Simulation summary

compound  system  theory  remark  energy of the reaction-path end point relative to the neutral dangling bond and H2O at infinite separation [eV]
near-interface Si dangling bond backed by three Si, HfSiO4 on Si(001)  0.5 Å into the Si from interface 2, the lower (001) face of Si against HfSiO4, total charge 0, reaction: Si• + H2O → Si-OH + H  r2SCAN+rVV10  one path at one site in one model; the released atom ends up bonded, not free; an end point may not be fully relaxed; the path dips below its end; not checked against measurements  -0.66